First-principles data

## CoN2W (P63/mmc)
r²SCAN results
net moment: 0.0 μB/atom

## CoCsNaO3 (P21)
r2SCAN+rVV10 results
net moment: 0.0 μB/atom

## LiAl2B2 (P3m1)
GGA-PBE results
net moment: 0.0 μB/atom

## Rb2Ag2CrS4 (Ibam)
r2SCAN+rVV10 results
remark: the magnetic order is undecided
net moment: 0.0 μB/atom

## Ba13Ir2Zn4 (Immm)
r²SCAN results
net moment: 0.1 μB/atom

## B4NpV (P6/mmm)
r²SCAN results
net moment: 0.0 μB/atom

## Cs2Hg6Te7 (P42nm)
r2SCAN+rVV10 results
net moment: 0.0 μB/atom

## GaKMo2O8 (P-3)
r²SCAN results
net moment: 0.0 μB/atom